Simulation summary

GaNi in P6/mmm, No. 191 / r2SCAN meta-GGA / elastic modulus c11 278 GPa / elastic modulus c12 101 GPa / elastic modulus c13 70.7 GPa / elastic modulus c33 281 GPa / elastic modulus c44 65.6 GPa
AuGeSi in Amm2, No. 38 / r2SCAN meta-GGA / elastic modulus c44 13.7 GPa / elastic modulus c55 90.6 GPa / elastic modulus c66 14.3 GPa
EuH6IrRb in F-43m, No. 216 / r2SCAN meta-GGA / elastic modulus c11 62.7 GPa / elastic modulus c12 23.3 GPa / elastic modulus c44 13.1 GPa
C9H6S2 in P-1, No. 2 / r²SCAN+rVV10 / elastic modulus c45 -0.9 GPa / elastic modulus c46 0.5 GPa / elastic modulus c56 0.9 GPa
AsI3 in R-3 / r²SCAN+rVV10 / elastic modulus c11 28.4 GPa / elastic modulus c12 4.4 GPa / elastic modulus c13 1.7 GPa / elastic modulus c33 15.4 GPa / elastic modulus c44 7.5 GPa / elastic modulus c14 -0.8 GPa
C13H18N2O in P21 / r²SCAN+rVV10 / elastic modulus c11 19.3 GPa / elastic modulus c12 9.3 GPa / elastic modulus c13 5.6 GPa / elastic modulus c22 12.8 GPa / elastic modulus c23 8.8 GPa / elastic modulus c33 21.3 GPa
AsInSe3 in Cmc21, No. 36 / r²SCAN+rVV10 (remark: elastically unstable) / elastic modulus c11 107 GPa / elastic modulus c12 18.8 GPa / elastic modulus c13 37.0 GPa / elastic modulus c22 40.2 GPa / elastic modulus c23 10.5 GPa / elastic modulus c33 91.3 GPa
luzonite AsCu3S4 / r2SCAN meta-GGA / elastic modulus c11 112 GPa / elastic modulus c12 66.7 GPa / elastic modulus c13 67.9 GPa / elastic modulus c33 110 GPa / elastic modulus c44 49.4 GPa / elastic modulus c66 49.6 GPa
La2N3Ni in Immm, No. 71 / r2SCAN meta-GGA / elastic modulus c44 76.1 GPa / elastic modulus c55 78.9 GPa / elastic modulus c66 80.7 GPa
Hf4N3 in C2/m, No. 12 / r2SCAN meta-GGA / elastic modulus c46 7.1 GPa
GaSnSr in P63/mmc, No. 194 / r2SCAN meta-GGA / elastic modulus c11 94.6 GPa / elastic modulus c12 24.4 GPa / elastic modulus c13 27.6 GPa / elastic modulus c33 50.8 GPa / elastic modulus c44 34.9 GPa
B4Ca2Ir3Rh3 in P2/m, No. 10 / r2SCAN meta-GGA / elastic modulus c44 120 GPa / elastic modulus c55 121 GPa / elastic modulus c66 112 GPa / elastic modulus c15 -0.3 GPa / elastic modulus c25 -2.0 GPa / elastic modulus c35 -4.4 GPa
La8SiBi5 in I-4 / r²SCAN+rVV10 / elastic modulus c11 103 GPa / elastic modulus c12 25.9 GPa / elastic modulus c13 22.9 GPa / elastic modulus c33 94.8 GPa / elastic modulus c44 21.7 GPa / elastic modulus c66 24.8 GPa
Ag4Al3 in P-1, No. 2 / r2SCAN meta-GGA / elastic modulus c44 33.6 GPa / elastic modulus c55 42.6 GPa / elastic modulus c66 34.4 GPa / elastic modulus c14 3.2 GPa / elastic modulus c15 4.0 GPa / elastic modulus c16 -12.4 GPa
Ag2Ni4Si7 in C2/m, No. 12 / r2SCAN meta-GGA / elastic modulus c11 238 GPa / elastic modulus c12 82.5 GPa / elastic modulus c13 101 GPa / elastic modulus c22 302 GPa / elastic modulus c23 103 GPa / elastic modulus c33 278 GPa
Ca2Mg3Rh2 in C2/m, No. 12 / r2SCAN meta-GGA / elastic modulus c44 44.2 GPa / elastic modulus c55 24.6 GPa / elastic modulus c66 30.7 GPa / elastic modulus c15 -0.5 GPa / elastic modulus c25 6.0 GPa / elastic modulus c35 8.2 GPa
La2Ir2Ge2C in C2/m / r2SCAN meta-GGA / elastic modulus c11 219 GPa / elastic modulus c12 59.2 GPa / elastic modulus c13 42.7 GPa / elastic modulus c22 210 GPa / elastic modulus c23 91.1 GPa / elastic modulus c33 156 GPa
Co3Fe13 in P4/mmm, No. 123 / r2SCAN meta-GGA / elastic modulus c11 269 GPa / elastic modulus c12 154 GPa / elastic modulus c13 153 GPa / elastic modulus c33 266 GPa / elastic modulus c44 122 GPa / elastic modulus c66 119 GPa
Rb2UBr6 in P21/c / r²SCAN+U / elastic modulus c11 12.0 GPa / elastic modulus c12 6.3 GPa / elastic modulus c13 7.4 GPa / elastic modulus c22 6.6 GPa / elastic modulus c23 7.0 GPa / elastic modulus c33 13.4 GPa
Ca2HfN4Zr in P2/m, No. 10 / r2SCAN meta-GGA / elastic modulus c11 389 GPa / elastic modulus c12 88.7 GPa / elastic modulus c13 72.6 GPa / elastic modulus c22 389 GPa / elastic modulus c23 72.8 GPa / elastic modulus c33 360 GPa
Mg3NiY in P21/m, No. 11 / r2SCAN meta-GGA / elastic modulus c44 11.9 GPa / elastic modulus c55 11.7 GPa / elastic modulus c66 34.2 GPa / elastic modulus c15 11.8 GPa / elastic modulus c25 -2.3 GPa / elastic modulus c35 -5.3 GPa
Sc4CoAu3 in P4/mmm / r2SCAN meta-GGA / elastic modulus c11 162 GPa / elastic modulus c12 84.1 GPa / elastic modulus c13 89.2 GPa / elastic modulus c33 166 GPa / elastic modulus c44 55.0 GPa / elastic modulus c66 51.4 GPa
LaYCo2Ge4 in Amm2 / r2SCAN meta-GGA / elastic modulus c44 50.5 GPa / elastic modulus c55 62.2 GPa / elastic modulus c66 41.5 GPa
Na6Hf2O7 in P-1 / r2SCAN meta-GGA / elastic modulus c24 3.5 GPa / elastic modulus c25 -4.2 GPa / elastic modulus c26 -3.1 GPa / elastic modulus c34 9.1 GPa / elastic modulus c35 -3.7 GPa / elastic modulus c36 -0.1 GPa
C4Cl2O4Os in C2/c, No. 15 / r²SCAN+rVV10 / elastic modulus c44 6.5 GPa / elastic modulus c55 8.0 GPa / elastic modulus c66 5.4 GPa / elastic modulus c15 -0.7 GPa / elastic modulus c25 0.5 GPa / elastic modulus c35 2.0 GPa
MnO24P6Ti3V2 in R3, No. 146 / r²SCAN+U / elastic modulus c15 -1.9 GPa
CsS2Tb in R-3m, No. 166 / r²SCAN+rVV10 / elastic modulus c11 88.7 GPa / elastic modulus c12 24.3 GPa / elastic modulus c13 27.3 GPa / elastic modulus c33 94.7 GPa / elastic modulus c44 28.2 GPa / elastic modulus c14 10.9 GPa
Au3Ga3Y in P21/m, No. 11 / r2SCAN meta-GGA / elastic modulus c46 6.9 GPa
MgCo2Mn4O12 in C2 / r²SCAN+U+rVV10 (remark: elastically unstable) / elastic modulus c44 -20.7 GPa / elastic modulus c55 18.0 GPa / elastic modulus c66 137 GPa / elastic modulus c15 2.1 GPa / elastic modulus c25 2.4 GPa / elastic modulus c35 -0.2 GPa
C4H2KN5O6 in P21/c, No. 14 / r²SCAN+rVV10 / elastic modulus c44 9.3 GPa / elastic modulus c55 14.2 GPa / elastic modulus c66 5.7 GPa / elastic modulus c15 3.7 GPa / elastic modulus c25 -1.2 GPa / elastic modulus c35 -0.6 GPa
GaPt5 in Cmmm, No. 65 / r2SCAN meta-GGA / elastic modulus c44 88.0 GPa / elastic modulus c55 82.7 GPa / elastic modulus c66 69.5 GPa
MnN2Ti4 in Cmcm, No. 63 / r2SCAN meta-GGA / elastic modulus c11 348 GPa / elastic modulus c12 101 GPa / elastic modulus c13 69.3 GPa / elastic modulus c22 336 GPa / elastic modulus c23 107 GPa / elastic modulus c33 329 GPa